Calculated properties

Q: What does r²SCAN+rVV10//rev-vdW-DF2 give for the dissociation step *HCOOH → *HCO + *OH on Cl/Ru(0001) with 5.9 Cl atoms per nm² already on the surface (supercell area of 1.02 nm²) (remark: the same calculation in rev-vdW-DF2 missed its lab check on clean surfaces' barriers; the barrier may be too high, as the path starts above the reactants' lowest state; any barrier to entering the layer is left out)?
A: The energy of the activated complex relative to the reactant in the gas phase is -0.08 eV.

Task: estimate the RPBE//rev-vdW-DF2 result for the reaction Ti(N(CH3)2)2Cl2* → Ti(N(CH3)2)2Cl* + Cl* on Si-terminated C54-TiSi2(111) precovered with 8.8 Si per nm² (supercell area of 1.36 nm²) (remark: DFT didn't follow the whole path).
Answer: energy of the activated complex relative to the reactant in the gas phase 1.10 eV

Task: estimate the r²SCAN+rVV10//rev-vdW-DF2 result for the elementary step MoCl₄* → MoCl₃* + Cl* on Cl-covered Mo(321) with 7.2 preadsorbed Cl atoms per nm² (supercell area of 1.11 nm²) (remark: the same calculation in rev-vdW-DF2 missed its lab check on clean surfaces' barriers; the saddle has no imaginary mode on a rigid slab; the layer rearranges into a higher form than its reference, and a lower one may exist; the saddle is mainly another motion than the bond's breaking).
Answer: energy of the activated complex relative to the reactant in the gas phase -3.42 eV and change in transition-state energy from the clean surface, with both energies relative to the gas 2.73 eV

Q: What does optB88-vdW//rev-vdW-DF2 give for the surface reaction AlI₃(ads) → AlI₂(ads) + I(ads) on Al/Ni-terminated NiAl(110) initially covered with CH₂CHCH₂ at 3.2 per nm² (supercell area of 0.94 nm²) (remark: the same calculation in rev-vdW-DF2 missed its lab check on clean surfaces' barriers; the surface itself rearranges)?
A: The energy of the activated complex relative to the reactant in the gas phase is -1.33 eV.